La₂NiCoO₆ in P2₁/c, No. 14, transition: Curie / r²SCAN+U linear response / mean-field Curie temperature by linear response 606 K / Curie-Weiss temperature by linear response 594 K / magnon bandwidth by linear response 454 meV / spin-wave stiffness by linear response 422 meV Å²
Sr₆TiRu₃TaO₁₈ in R3, No. 146 / HSE06 hybrid DFT / calculated least direct gap 1.56 eV
Cu₂Zn₂MnSnO₆ in Pm, No. 6 / r²SCAN+U / energy of formation -1.54 eV/atom
AlB2-type MgB2 in P6/mmm / r2SCAN meta-GGA / net moment 0.00 μB/atom
Hg2TeSe in Cmmm / r²SCAN+rVV10 / density 7.52 g/cm³ / energy above competing phases 67 meV/atom / cohesive energy 1.79 eV/atom / states at Fermi level 0.01 per eV per atom
LiMnAl₂ in Fm3̄m, No. 225 / r2SCAN meta-GGA / energy of formation -0.21 eV/atom
Mn4Rh4C in I4/mmm / r2SCAN meta-GGA / largest atomic moment 4.08 μB / magnetisation 0.10 T / size of the spin polarisation at Fermi level 2 % / lead of parallel spins over the best other order -123 meV per magnetic atom
FeMoO₃ in P1̄, No. 2 / r²SCAN+U / net moment per magnetic atom with spins free to turn 0.00 μB
BiGaO₃ in Cmcm, No. 63 / r2SCAN meta-GGA / bulk modulus 136 GPa
ZrS₂ (zirconium disulfide) in Fd3̄m, No. 227 / r²SCAN+rVV10 / net moment 0.00 μB/atom
CrNi₂Ga₂ in P3̄m1, No. 164 / r2SCAN meta-GGA / net moment 0.00 μB/atom
Au₂SnO₄ in C2/c, No. 15 / r²SCAN+rVV10 / density 10.11 g/cm³ / energy above competing phases 99 meV/atom / cohesive energy 4.03 eV/atom / states at Fermi level 0.30 per eV per atom
Zn2AsN3 in Imm2 / r2SCAN meta-GGA / net moment 0.00 μB/atom
Fe₃GaO₄F₄ in P2₁/m, No. 11 / r²SCAN+U / net moment 0.42 μB/atom
Nb₃Mn in Cmmm, No. 65 / r2SCAN meta-GGA / energy of formation 0.02 eV/atom
NbNiSi(021) slab in Cmcm, No. 63 / r2SCAN meta-GGA / surface energy 2.71 J/m2
Cr₃Fe₃Ge₂C in Amm2, No. 38 / r2SCAN meta-GGA / largest atomic moment 2.53 μB / magnetisation 0.00 T / size of the spin polarisation at Fermi level 0.00 % / lead of parallel spins over the best other order -56.5 meV per magnetic atom
MgAlGeN3 in P21 / r2SCAN meta-GGA / density 4.08 g/cm³ / energy above competing phases 17 meV/atom
NaTiSe₂ in R3̄m, No. 166, u: 3.3, j: 0.47, bands: r2scan, kelvin: 760 / r²SCAN+DMFT on the frontier bands at 760 K with U = 3.3 eV and J = 0.47 eV / instantaneous local moment along one axis by DMFT on the frontier bands 1.01 μB
Cr5B2 in Pmmn / r2SCAN meta-GGA / net moment 0.00 μB/atom
Ru3P4 in C2/m / r²SCAN+rVV10 / largest atomic moment 0.19 μB / magnetisation 0.00 T / size of the spin polarisation at Fermi level 0.00 % / lead of parallel spins over the best other order -5 meV per magnetic atom
YCo₂NiZn₂ in Cmmm, No. 65 / r2SCAN meta-GGA / net moment 0.00 μB/atom
NbP (niobium phosphide) in P6̄m2, No. 187 / r²SCAN+rVV10 / net moment 0.00 μB/atom
CoPd₅Ge₃ in Pmm2, No. 25 / r2SCAN meta-GGA / shear modulus 39 GPa / Young's modulus 108 GPa
HfOSe in P2₁3, No. 198 / r²SCAN+rVV10 / density 9.38 g/cm³ / energy above competing phases 46 meV/atom / cohesive energy 6.74 eV/atom
ScCoRhSn in F4̄3m, No. 216 / r2SCAN meta-GGA / density 8.50 g/cm³ / energy above competing phases 15 meV/atom / cohesive energy 5.03 eV/atom / states at Fermi level 0.28 per eV per atom
NbCuAu₃As₃ in C2/m, No. 12 / r²SCAN+rVV10 / energy of formation -0.15 eV/atom
CaBiGaO₄ in Pbca, No. 61, spin-paired calculation / r²SCAN+U / calculated band gap 3.11 eV
Ba2PF in Cmcm / r2SCAN meta-GGA / density 4.48 g/cm³ / energy above competing phases 23 meV/atom / cohesive energy 4.41 eV/atom
BiCu₄O₄ in P1, No. 1 / r²SCAN+rVV10 / volume 13.4 Å³/atom
Ti₂Fe₃IrSi₂ in Pn3̄m, No. 224 / r2SCAN meta-GGA / largest atomic moment 1.17 μB / magnetisation 0.00 T / size of the spin polarisation at Fermi level 0.00 % / lead of parallel spins over the best other order -48 meV per magnetic atom
TaCo₂As₃ in Pmn2₁, No. 31 / r²SCAN+rVV10 / calculated band gap 0.00 eV